Computed values

amorphous form of InGaZnO<sub>4</sub>, O atom (bonded to 1 In and 2 Ga; 3.05 Å from the defect) at an O vacancy holding two H (charge 0; as two H on metals; the missing O was bonded to 2 In and 1 Zn; nearest metals In at 2.0 Å, In at 2.4 Å, Zn at 3.2 Å, Ga at 3.3 Å and Ga at 3.6 Å) by HSE06 on r2SCAN geometries (remark: such values missed their lab check; a learned potential made the glass) → ¹⁷O quadrupole coupling C_Q (eQV_zz/h) 6.10 MHz